Formula & Case & Method & Remark & C_Q(¹⁷O) [MHz] \\
\hline
glassy InGaZnO$_4$ & O atom (bonded to 1 In and 2 Ga at 1.83 to 2.12 Å), defect-free, melt-quenched sample 3 & LAK on r²SCAN geometries & such values missed their lab check; a learned potential made the glass & 5.42 \\